HfNb2Mo (space group F-43m), (210) surface; DFT-r2SCAN; work function Φ 3.86 eV
half-Heusler yttrium palladium bismuthide, (100) surface plane; DFT-r2SCAN; work function Φ 3.52 eV
In2Se4Te (space group I4/m, No. 87); HSE06 with spin-orbit coupling; offset of the lowest direct bandgap above the fundamental bandgap (HSE06 hybrid functional with spin–orbit interaction) 0.13 eV; decrease in the HSE06 bandgap on including SOC 0.01 eV
yttrium heptatantalate (space group P-6c2, No. 188); DFT-r2SCAN (remark: without LO-TO splitting); ω_max(Γ) 991 cm^-1
GeIn2Te (space group I-42d, No. 122), neutral vacancy on the tellurium sublattice, at the Te-rich extreme; DFT-r2SCAN; defect formation enthalpy ΔH_f 2.85 eV
Mg4O16SnTi5 (space group Cm, No. 8); r2SCANh; formation energy -3.04 eV/atom
Hf6N (space group P-31m, No. 162); r2SCAN+rVV10; elongation of the equilibrium crystal shape 1.11; ECS flatness 1; Wulff area fraction of the main facet family 29 %; Wulff-averaged surface energy 2.31 J/m^2; formation energy at a particle size of 5 nm -0.270 eV/atom; sphericity (Wulff construction) 0.96
Al8Fe4Sc (space group I4/mmm, No. 139); DFT-r2SCAN; volume per atom 14.2 Å^3/atom